First-principles data

[HSE06] Cs2CaMg2S4 [C2/m]: computed smallest direct gap = 3.936 eV
[PBEsol] GaAl3P3Sb [Amm2], on the lattice of GaAl3P3As (remark: doubtful: the gap is so narrow that the bands may be crossed or inverted): computed smallest direct gap = 0.265 eV
[DSH] PdBaO3 [P63mc]: computed smallest direct gap = 4.969 eV
[PBEsol+SOC] rock-salt PbSe, under 6 GPa: computed smallest direct gap = 0.277 eV; vs expt.: PbSe (rocksalt, Fm-3m) at ambient pressure: smallest direct gap = 0.29 eV (300 K)
[PBEsol] Al2GaP3 [P3m1], biaxial ε∥ = -3.6%, (0001) plane: computed smallest direct gap = 2.313 eV
[HSE06] tetragonal InAgSe2: computed smallest direct gap = 0.960 eV; vs expt.: band gap = 1.18 eV
[r2SCAN] BaLi2I4 [C2/m] (remark: doubtful: two programs disagree under PBEsol): computed smallest direct gap = 4.458 eV
[HSE06] K2TeO4 [I4/mmm]: computed smallest direct gap = 3.889 eV, hole mass (harmonic mean over directions) = 2.234 m_e, shear modulus (Hill average) = 45.02 GPa, Young's modulus (Hill average) = 111.7 GPa, elastic constant C11 = 223.8 GPa, elastic constant C12 = 25.08 GPa
[BLYP] ordered Mg0.5Cd0.5S [P-4m2], biaxial ε∥ = -3.6%, (001) plane: computed smallest direct gap = 1.912 eV
[PBEsol] ordered CaTe0.2Se0.8 [Immm]: computed smallest direct gap = 1.782 eV
[WC] Au2ZnSnS3Se [P1]: computed smallest direct gap = 1.268 eV
[HLE16] SnZn2SiO6 [R3]: computed smallest direct gap = 3.679 eV
[DD-r²SCANH] ZrSn2SiO6 [R3]: computed smallest direct gap = 4.711 eV
[PBEsol] SiPtO4 [Cmmm] (remark: doubtful: the gap is so narrow that the bands may be crossed or inverted): computed smallest direct gap = 0.034 eV
[B3LYP] kesterite SnZnCu2Se4, biaxial ε∥ = +0.5%, (100) plane: computed smallest direct gap = 1.037 eV; vs expt.: unstrained SnZnCu2Se4 (I-4): band gap = 1.0 eV (direct)
[HSE06] Rb2TeCl4I2 [I4/m], using the Cs2TeCl4I2 cell parameters: computed smallest direct gap = 2.725 eV
[PBEsol] LuYO3 [Pnma], biaxial ε∥ = +3%, (001) plane: computed smallest direct gap = 4.096 eV
[evGW@r²SCAN] Sr2MgPbTe4 [P2/m]: computed smallest direct gap = 3.072 eV
[DD-r²SCANH] Y2SSe2 [Immm], biaxial ε∥ = -1.5%, (100) plane: computed smallest direct gap = 2.722 eV
[WC] AlGa2PAs2 [P3m1], biaxial ε∥ = +1.5%, (0001) plane: computed smallest direct gap = 0.821 eV
[DD-RSH-CAM] Cs3Ag3As2 [R-3m], on the lattice of Cs3Ag3P2: computed smallest direct gap = 2.381 eV
[DD-RSH-CAM] AsP3O4F4 [P1]: computed smallest direct gap = 7.556 eV
[RS-DDH] Cu2TeI6 [R-3]: computed smallest direct gap = 2.123 eV
[HSE06] chalcopyrite AlCuS2, uniaxial strain ∥ [001]: +2%: computed smallest direct gap = 3.156 eV; vs expt.: unstrained AlCuS2 (I-42d): band gap = 3.45 eV